DFT results

Crystal, Space group, Functional, Remark, Calculated absorption threshold measured from the band-gap energy [eV], Direct-transition absorption onset at α = 10 × 10⁴ cm⁻¹ [eV], Direct optical absorption coefficient α at λ = 589 nm [per μm], Ideal solar cell efficiency for a 0.5 μm thick absorber with direct absorption only [%]
Rb3Ho2ErTe6, "C2/m, #12", r2SCAN+rVV10 shifted to the HSE06 gap, 4f levels left out, 1.00, 3.02, 0.00, 3.1
LiS2, "P21/c, #14", r2SCAN shifted to the HSE06 gap, -, 0.25, 3.41, 0.00, 4.7
PbPdF5, C2/c, r2SCAN shifted to the HSE06 gap, -, 0.05, 3.09, 0.00, 3.5
Rb4OBrCl, "Cmcm, #63", r2SCAN+rVV10 shifted to the HSE06 gap, -, 0.67, 5.82, 0.58, 15.2